{"formula": "CuPt-ordered GaAlAs2", "case": "substitutional oxygen on the arsenic site, crystallographic site 3a located at 0, 0, 0.12", "xc": "r²SCAN with HSE06 band edges", "remark": "further charges may be stable", "transition level (+1/-1) above Ev [eV]": 1.10, "transition level (+1/-1) below Ec [eV]": 0.61}
{"formula": "KBi2CuS4", "sg": "Cmc21", "case": "(110) surface plane, S-terminated, with K beneath, from the bulk band edges", "xc": "r2SCAN", "ionization potential [eV]": 4.58}